formula & symmetry & theory & calculated E_gap [eV] \\
\hline
Ba2BiInO6 & Fm-3m & HSE06 hybrid DFT & 0.9 \\
Mn4GaAlC2 & P-6m2 & r2SCAN meta-GGA & 0.0 \\
BaNb2O4 & P2_12_12_1 & HSE06 hybrid DFT & 1.4 \\
CsGeSe2 & C2/m & r2SCAN+rVV10 & 1.6 \\
As15B2Ge2In13S64 & P1 & r2SCAN+rVV10 & 1.3 \\
FeHf29N40 & C2/m & r2SCAN meta-GGA & 0.3 \\
Mg5(HAsO4)2(AsO4)2·10H2O & P-1 & HSE06 hybrid DFT & 6.2 \\
lithium metaplumbate & C2/m & G0W0 with spin-orbit coupling & 3.4 \\
B6F24Mg2Tc & R-3 & HSE06 hybrid DFT & 4.7 \\
LuGaO3 & P63cm & HSE06 hybrid DFT & 4.6 \\
PbZrO3 & R-3 & DD-r2SCANH with spin-orbit coupling & 4.5 \\
H6MgS14Sc8Se2 & C2 & HSE06 hybrid DFT & 2.5 \\
LiNbN2 & Pnma & HSE06 hybrid DFT & 1.9 \\
GdLuO3 & Pnma & HSE06 hybrid DFT & 6.0 \\
Be2CdTe4Zn & Pmn2_1 & HSE06 hybrid DFT & 2.4 \\
Ba4Ga8Ge15 & I-42m & HSE06 hybrid DFT & 0.7 \\
Al2MgN4Sn & P-42_1c & HSE06 hybrid DFT & 3.1 \\
lithium borocarbide & P6_3/mmc & an optimally tuned hybrid & 1.6 \\
Ba3Se4SiTe & I4/mcm & DD-r2SCANH with spin-orbit coupling & 2.7 \\
Bi13O24Y3 & R3 & HSE06 hybrid DFT & 3.4 \\
AsAu2CaTe & P3m1 & r2SCAN meta-GGA & 0.0 \\
Y4Ga2O9 & P21/c & HSE06 hybrid DFT & 5.3 \\
Hf2Te & C2/m & r2SCAN meta-GGA & 0.0 \\
AlCs2InO4 & I-4 & HSE06 hybrid DFT & 4.5 \\